regular Si atom (as a self-trapping site) near the interface of amorphous SiO2 on amorphous InGaZnO4 (model 2), 6.1 Å into the amorphous SiO2 from interface 2, at a site bonded to 4 O, Fermi level at the VBM of amorphous InGaZnO4 by HSE06 (remark: one site in one model; not checked against measurements) → formation energy from the neutral site as built, charge 0 0.00 eV